Computed values

We ran transition-state theory on ωB97M-V//r2SCAN+rVV10 on the reaction SnCl4(g) + H* → SnCl3* + HCl(g) (exchange with a surface group; the two bonds swap partners) at a surface Si atom on H-covered Si(001)-2×1 (2.36 nm² cell) (remark: not checked against measurements; a higher saddle may lie on the way; other bonds change too) and found that its base-10 logarithm of the rate constant (s⁻¹) at 800 °C, with the adsorbed state as the initial state is 7.0 and its base-10 logarithm of the rate constant (s⁻¹) at 1000 °C, with the adsorbed state as the initial state is 7.9. When the reaction O-Hf(C5H5)(NMe2)2* + O3 → O-Hf(C5H5)(NMe2)(NMeCH2-OOOH)* (oxidant's insertion; following O-H* + HfCp(NMe2)3 → O-Hf(C5H5)(NMe2)2* + HNMe2; the grafted Hf is bonded to two O of the surface) on monoclinic HfO2(-111) with hydroxyl coverages of 2.3 OH/nm² (terminal) and 2.3 OH/nm² (bridging) (1.31 nm² cell) is calculated with transition-state theory on RPBE//r2SCAN+rVV10 (remark: not checked against measurements; a barrierless path may exist; a higher saddle may lie on the way; an electron probably moves on adsorption; its electronic state is in doubt; one determinant describes ozone poorly; the surface has already gained unpaired spins), the base-10 logarithm of the rate constant (s⁻¹) at 100 °C, with the adsorbed state as the initial state is 3.0, the base-10 logarithm of the rate constant (s⁻¹) at 200 °C, with the adsorbed state as the initial state is 5.2, the base-10 logarithm of the rate constant (s⁻¹) at 300 °C, with the adsorbed state as the initial state is 6.6 and the base-10 logarithm of the rate constant (s⁻¹) at 400 °C, with the adsorbed state as the initial state is 7.6.